formula & space group & functional & energy of formation [eV/atom] \\
\hline
Rb2PdAs2 & Cmcm, orthorhombic & rev-vdW-DF2 & -0.49 \\